DFT results

r2SCAN+rVV10 run on AcSr4AsSe4 in P21/m, (010) facet finished: surface energy per unit area = 0.55 J m⁻²